According to r2SCAN meta-GGA, Ti3VC2As2 (P3m1, trigonal) (in the unit cell of Ti3VC2Sb2) has a density of states within about 0.2 eV of the Fermi energy of 0.486 states/eV per atom.